Simulation summary

InGa3S4 (Cm) by rev-vdW-DF2 -> average distance between Ga and its 4 nearest neighbours 2.404 Å, average distance between In and its 4 nearest neighbours 2.535 Å
Mg4Al3GaS10 (Cm) by r2SCAN+D3(BJ) -> average distance between Ga and its 4 nearest neighbours 2.303 Å, average distance between Al and its 4 nearest neighbours 2.278 Å